Calculated properties

LAK with a full core hole on r²SCAN geometries run on amorphous In-Zn oxide (In:Zn = 1:3), O atom (neighbours Zn at 1.98 Å (which has 4 O), Zn at 1.99 Å (4 O), Zn at 2.06 Å (3 O), In at 2.10 Å (5 O); 2.74 Å from the defect) at an O vacancy (charge 0; the missing O was bonded to 2 In and 2 Zn; nearest metals Zn at 1.6 Å, Zn at 1.8 Å, In at 1.9 Å, In at 2.8 Å and Zn at 2.9 Å) (remark: such values missed their lab check; a learned potential made the glass) finished: shift in the O K-edge absorption threshold with respect to the same atom without the defect = -0.21 eV, defect-induced shift of the same atom's O K-edge absorption centroid = -0.06 eV
LAK with a full core hole on r²SCAN geometries run on amorphous oxide with a metal composition of In:Ga:Zn = 1:3:6, O atom (neighbours Ga at 1.86 Å (which has 4 O), Zn at 1.96 Å (4 O), In at 2.15 Å (6 O); 2.49 Å from the defect) at an O vacancy (charge +2; the missing O was bonded to 1 Ga and 3 Zn; nearest metals Zn at 2.1 Å, Ga at 2.3 Å, Zn at 2.5 Å, Zn at 2.6 Å and Zn at 3.1 Å) (remark: such values missed their lab check; a learned potential made the glass; includes a lasting rearrangement of the glass) finished: shift in the O K-edge absorption threshold with respect to the same atom without the defect = -0.36 eV, defect-induced shift of the same atom's O K-edge absorption centroid = 0.30 eV
r²SCAN with half a core hole run on amorphous oxide with a metal composition of In:Ga:Zn = 3:1:1, O atom (neighbours In at 2.08 Å (which has 6 O), In at 2.17 Å (5 O), In at 2.18 Å (4 O); 2.82 Å from the defect) at an O vacancy (charge 0; the missing O was bonded to 3 In; nearest metals In at 1.9 Å, In at 1.9 Å, In at 2.0 Å, Ga at 3.5 Å and In at 3.8 Å) (remark: such values missed their lab check; a learned potential made the glass) finished: shift in the O K-edge absorption threshold with respect to the same atom without the defect = -0.83 eV, defect-induced shift of the same atom's O K-edge absorption centroid = -0.19 eV
r²SCAN with a full core hole run on amorphous In-Ga-O with In:Ga = 1:1, O atom (of a hydroxyl; neighbours Ga at 1.96 Å (which has 5 O), In at 2.09 Å (6 O); H at 1.008 Å; 1.01 Å from the defect) at interstitial H (charge +1; as a hydroxyl; nearest metals Ga at 2.5 Å, Ga at 2.7 Å, In at 2.7 Å, In at 2.7 Å and Ga at 2.8 Å) (remark: such values missed their lab check; a learned potential made the glass) finished: shift in the O K-edge absorption threshold with respect to the same atom without the defect = 1.89 eV, defect-induced shift of the same atom's O K-edge absorption centroid = 1.36 eV
LAK with a full core hole on r²SCAN geometries run on amorphous InGaZnO4 of low density (4.75 g/cm³), O atom (neighbours Ga at 1.84 Å (which has 4 O), In at 2.10 Å (4 O), In at 2.15 Å (6 O); 2.65 Å from the defect) at an O vacancy (charge 0; the missing O was bonded to 1 In, 1 Ga and 2 Zn; nearest metals Zn at 2.1 Å, Ga at 2.2 Å, In at 2.3 Å, Zn at 2.4 Å and Zn at 3.0 Å) (remark: such values missed their lab check; a learned potential made the glass) finished: shift in the O K-edge absorption threshold with respect to the same atom without the defect = 0.15 eV, defect-induced shift of the same atom's O K-edge absorption centroid = 0.15 eV
r²SCAN with a full core hole run on amorphous Ga2O3 (a-Ga2O3), O atom (neighbours Ga at 1.84 Å (which has 4 O), Ga at 1.87 Å (4 O), Ga at 2.08 Å (5 O); 3.33 Å from the defect) at an O vacancy (charge +2; the missing O was bonded to 3 Ga; nearest metals Ga at 2.2 Å, Ga at 2.3 Å, Ga at 2.7 Å, Ga at 3.3 Å and Ga at 3.8 Å) (remark: such values missed their lab check; a learned potential made the glass) finished: shift in the O K-edge absorption threshold with respect to the same atom without the defect = 0.60 eV, defect-induced shift of the same atom's O K-edge absorption centroid = -0.17 eV
r²SCAN with half a core hole run on amorphous oxide with a metal composition of In:Ga:Zn = 2:1:2, O atom (neighbours Ga at 1.79 Å (which has 4 O), Ga at 1.88 Å (3 O), Zn at 2.03 Å (6 O); 2.68 Å from the defect) at an O vacancy (charge 0; the missing O was bonded to 1 In and 2 Ga; nearest metals Ga at 1.2 Å, In at 1.9 Å, Ga at 2.1 Å, Ga at 3.3 Å and Zn at 3.4 Å) (remark: such values missed their lab check; a learned potential made the glass; it may ionize in a larger cell) finished: shift in the O K-edge absorption threshold with respect to the same atom without the defect = -0.64 eV, defect-induced shift of the same atom's O K-edge absorption centroid = -0.04 eV
r²SCAN with half a core hole run on amorphous In-Ga-O with In:Ga = 3:1, hydroxyl's O at interstitial H (charge +1) (remark: such values missed their lab check; a learned potential made the glass; some sites aren't minima in HSE06; some sites include a lasting rearrangement of the glass) finished: O K-edge XANES onset energy shift with respect to the same atom in the defect-free host, 16-site average = 2.08 eV, chemical shift of the O K absorption edge onset relative to the same atom with no defect (bottom of the range over 16 sites) = 1.15 eV, O K-edge absorption onset shift relative to the same atom without the defect, maximum over 16 sites = 2.45 eV, O K-edge onset shift std. dev. (1σ, 16 sites) = 0.32 eV, ΔE_onset at the O K absorption edge (same atom, with defect minus without), mean over the 4 sites with 2 In + 1 Ga coordination = 2.04 eV, shift of the onset of the O K-edge absorption (relative to the same atom without the defect, mean over the 9 sites where it's bonded to 3 In) = 2.05 eV
r²SCAN with half a core hole run on amorphous In-Zn-O with In:Zn = 1:1, O atom (neighbours Zn at 2.04 Å (which has 4 O), Zn at 2.07 Å (4 O), In at 2.15 Å (5 O), In at 2.21 Å (6 O); 2.74 Å from the defect) at an O vacancy (charge 0; the missing O was bonded to 2 In and 2 Zn; nearest metals Zn at 1.6 Å, In at 2.0 Å, Zn at 2.1 Å, In at 2.3 Å and Zn at 3.4 Å) (remark: such values missed their lab check; a learned potential made the glass; it may ionize in a larger cell) finished: shift in the O K-edge absorption threshold with respect to the same atom without the defect = -0.53 eV, defect-induced shift of the same atom's O K-edge absorption centroid = -0.28 eV
r²SCAN with half a core hole run on amorphous In-Ga-Zn oxide (In:Ga:Zn = 1:3:2), O atom (of a hydroxyl; neighbours Ga at 1.88 Å (which has 4 O), Zn at 1.97 Å (4 O), Zn at 2.39 Å (5 O); H at 0.981 Å; 0.98 Å from the defect) at interstitial H (charge +1; as a hydroxyl; nearest metals Ga at 2.3 Å, Zn at 2.4 Å, Zn at 2.7 Å, Zn at 2.7 Å and Ga at 3.2 Å) (remark: such values missed their lab check; a learned potential made the glass) finished: shift in the O K-edge absorption threshold with respect to the same atom without the defect = 2.29 eV, defect-induced shift of the same atom's O K-edge absorption centroid = 1.16 eV
LAK with a full core hole on r²SCAN geometries run on amorphous In-Ga-Zn oxide (In:Ga:Zn = 5:1:3), O atom (neighbours In at 2.09 Å (which has 5 O), In at 2.11 Å (5 O), In at 2.15 Å (5 O); 1.93 Å from the defect) at an O vacancy (charge +2; the missing O was bonded to 4 In; nearest metals In at 2.1 Å, In at 2.4 Å, In at 2.5 Å, In at 2.6 Å and Zn at 3.7 Å) (remark: such values missed their lab check; a learned potential made the glass) finished: shift in the O K-edge absorption threshold with respect to the same atom without the defect = -0.26 eV, defect-induced shift of the same atom's O K-edge absorption centroid = -0.18 eV
r²SCAN with half a core hole run on amorphous oxide with a metal composition of In:Ga:Zn = 4:1:1, O atom (neighbours Ga at 1.91 Å (which has 4 O), Zn at 2.04 Å (4 O), In at 2.14 Å (5 O), In at 2.21 Å (6 O); 3.8 Å from the defect) at an O vacancy (charge +2; the missing O was bonded to 2 In, 1 Ga and 1 Zn; nearest metals Ga at 2.3 Å, In at 2.3 Å, In at 2.5 Å, Zn at 2.7 Å and In at 3.6 Å) (remark: such values missed their lab check; a learned potential made the glass; includes a lasting rearrangement of the glass) finished: shift in the O K-edge absorption threshold with respect to the same atom without the defect = 0.36 eV, defect-induced shift of the same atom's O K-edge absorption centroid = -0.03 eV
r²SCAN with half a core hole run on amorphous oxide with a metal composition of In:Ga:Zn = 2:1:1, O atom (neighbours Ga at 1.84 Å (which has 4 O), Zn at 1.92 Å (4 O), In at 2.17 Å (6 O), In at 2.59 Å (5 O); 2.63 Å from the defect) at an O vacancy (charge 0; the missing O was bonded to 2 In and 1 Ga; nearest metals In at 1.6 Å, In at 1.8 Å, In at 2.7 Å, Ga at 2.8 Å and Ga at 3.4 Å) (remark: such values missed their lab check; a learned potential made the glass) finished: shift in the O K-edge absorption threshold with respect to the same atom without the defect = -0.19 eV, defect-induced shift of the same atom's O K-edge absorption centroid = -0.32 eV
r²SCAN with a full core hole run on amorphous oxide with a metal composition of In:Ga:Zn = 1:2:1, O atom (neighbours Ga at 1.81 Å (which has 4 O), Zn at 1.95 Å (4 O), In at 2.28 Å (4 O); 3.19 Å from the defect) at an O vacancy (charge 0; the missing O was bonded to 1 In and 2 Ga; nearest metals Ga at 1.4 Å, In at 1.7 Å, Ga at 2.9 Å, Zn at 3.3 Å and Ga at 3.4 Å) (remark: such values missed their lab check; a learned potential made the glass) finished: shift in the O K-edge absorption threshold with respect to the same atom without the defect = -0.46 eV, defect-induced shift of the same atom's O K-edge absorption centroid = 0.04 eV
r²SCAN with half a core hole run on amorphous In2O3 (a-In2O3), O atom (neighbours In at 2.04 Å (which has 5 O), In at 2.24 Å (5 O), In at 2.26 Å (6 O), In at 2.29 Å (7 O); 2.7 Å from the defect) at an O vacancy (charge 0; the missing O was bonded to 4 In; nearest metals In at 1.6 Å, In at 1.8 Å, In at 2.4 Å, In at 2.5 Å and In at 3.7 Å) (remark: such values missed their lab check; a learned potential made the glass) finished: shift in the O K-edge absorption threshold with respect to the same atom without the defect = -0.22 eV, defect-induced shift of the same atom's O K-edge absorption centroid = 0.08 eV
r²SCAN with a full core hole run on amorphous oxide with a metal composition of In:Ga:Zn = 5:1:6, O atom (neighbours Zn at 1.94 Å (which has 3 O), In at 2.09 Å (6 O), In at 2.16 Å (6 O); 3.1 Å from the defect) at an O vacancy (charge 0; the missing O was bonded to 1 In, 1 Ga and 1 Zn; nearest metals Zn at 1.5 Å, Ga at 1.7 Å, In at 2.7 Å, Zn at 3.2 Å and Zn at 3.4 Å) (remark: such values missed their lab check; a learned potential made the glass; it may ionize in a larger cell) finished: shift in the O K-edge absorption threshold with respect to the same atom without the defect = -0.26 eV, defect-induced shift of the same atom's O K-edge absorption centroid = 0.13 eV
r²SCAN with half a core hole run on amorphous In-Ga-Zn oxide (In:Ga:Zn = 2:2:1), O atom (of a hydroxyl; neighbours Ga at 1.89 Å (which has 4 O), In at 2.17 Å (6 O); H at 0.994 Å; 0.99 Å from the defect) at interstitial H (charge +1; as a hydroxyl; nearest metals Ga at 2.4 Å, In at 2.5 Å, Ga at 2.7 Å, Ga at 2.8 Å and In at 3.2 Å) (remark: such values missed their lab check; a learned potential made the glass) finished: shift in the O K-edge absorption threshold with respect to the same atom without the defect = 1.42 eV, defect-induced shift of the same atom's O K-edge absorption centroid = 1.42 eV
r²SCAN with a full core hole run on amorphous In-Ga-Zn oxide (In:Ga:Zn = 1:1:2), O atom (neighbours Ga at 1.86 Å (which has 4 O), Zn at 1.97 Å (4 O), In at 2.04 Å (5 O); 3.13 Å from the defect) at an O vacancy (charge 0; the missing O was bonded to 1 In and 2 Ga; nearest metals Ga at 1.5 Å, Ga at 1.6 Å, In at 2.3 Å, Zn at 3.1 Å and Ga at 3.4 Å) (remark: such values missed their lab check; a learned potential made the glass) finished: shift in the O K-edge absorption threshold with respect to the same atom without the defect = -0.69 eV, defect-induced shift of the same atom's O K-edge absorption centroid = 0.08 eV
r²SCAN with a full core hole run on amorphous In-Ga-Zn oxide (In:Ga:Zn = 3:1:2), O atom (of a hydroxyl; neighbours Zn at 1.99 Å (which has 5 O), In at 2.21 Å (6 O), In at 2.45 Å (6 O); H at 0.967 Å; 0.97 Å from the defect) at interstitial H (charge +1; as a hydroxyl; nearest metals Zn at 2.5 Å, Ga at 2.5 Å, In at 2.6 Å, In at 2.8 Å and In at 2.9 Å) (remark: such values missed their lab check; a learned potential made the glass) finished: shift in the O K-edge absorption threshold with respect to the same atom without the defect = 2.18 eV, defect-induced shift of the same atom's O K-edge absorption centroid = 0.76 eV
r²SCAN with a full core hole run on amorphous In-Ga-Zn oxide (In:Ga:Zn = 1:1:4), O atom (of a hydroxyl; neighbours Zn at 2.01 Å (which has 4 O), Zn at 2.12 Å (4 O), In at 2.14 Å (5 O); H at 1.011 Å; 1.01 Å from the defect) at interstitial H (charge +1; as a hydroxyl; nearest metals Zn at 2.3 Å, Zn at 2.4 Å, Zn at 2.4 Å, In at 2.5 Å and Zn at 2.6 Å) (remark: such values missed their lab check; a learned potential made the glass; includes a lasting rearrangement of the glass) finished: shift in the O K-edge absorption threshold with respect to the same atom without the defect = 1.60 eV, defect-induced shift of the same atom's O K-edge absorption centroid = 1.45 eV
r²SCAN with half a core hole run on amorphous oxide with a metal composition of In:Ga:Zn = 4:2:3, O atom (neighbours Zn at 2.02 Å (which has 5 O), In at 2.09 Å (4 O), In at 2.32 Å (5 O), In at 2.33 Å (5 O); 2.53 Å from the defect) at an O vacancy (charge +2; the missing O was bonded to 1 In, 1 Ga and 1 Zn; nearest metals Zn at 2.1 Å, Ga at 2.4 Å, In at 2.5 Å, In at 3.0 Å and Zn at 3.0 Å) (remark: such values missed their lab check; a learned potential made the glass) finished: shift in the O K-edge absorption threshold with respect to the same atom without the defect = -0.77 eV, defect-induced shift of the same atom's O K-edge absorption centroid = -0.27 eV